{"formula": "ordered In0.5GaAl0.5O3", "sg": "Cm", "xc": "PBEsol", "electron effective mass [electron masses]": 0.24}